BaAl4O7 (barium aluminum oxide) [Pnma, No. 62], (010) surface plane, top layer Al, then 2 O, from the bulk band edges by HSE -> CBM depth below vacuum 2.0 eV
TiSe3 [P21/m], (001) surface, ending in 2 Se over Ti, from the bulk band edges by HSE -> CBM depth below vacuum 4.7 eV